Calculations on Ir substituting for Bi (6-fold site) in BiO2 in P-1 (1 in 12) with PBEsol yield a net spin moment of the cell of 2 μB and a largest spin moment on one atom of 0.809 μB. Calculations on Al substituting for In (4-fold site) in Au2CuIn2Sn in P-4m2 (1 in 8) with HSE06 yield a density of states within about 0.4 eV of the Fermi level of 0.311 states/eV per atom. Calculations on P substituting for Bi in MgBi2O6 in P42/mnm (1 in 8) with r²SCAN+D3(BJ) yield a substitution energy of -2.4 eV. With PBEsol, we obtain for a zirconium-for-strontium substitution in beta-strontium disilicide in I41/amd (1 in every 10 substituted) a density of states within about 0.4 eV of the Fermi level of 0.307 states/eV per atom. With r²SCAN+rVV10, we obtain for Al substituting for Ga in CrGaSe3 in P-1 (1 in 6) a theoretical widest gap near the Fermi level of 0.994 eV and a theoretical gap between filled and empty levels of 0.994 eV. With HSE06, we obtain for a neutral vacancy on the silver sublattice in Ag4Mg8Y in C2/m (26-site supercell, all Δμ = 0 relative to the elemental phases) (remark: doubtful: it includes the strain energy of another functional's geometry) a defect formation energy of 1.3 eV. With TM, we obtain for HfNiPtZn in F-43m a density of states within about 0.4 eV of the Fermi level of 0.596 states/eV per atom. Calculations on an antimony-for-ruthenium substitution in Al2Ru in Fddd (1 in every 8 substituted) with HSE06 yield a theoretical gap between filled and empty levels of 0.000 eV.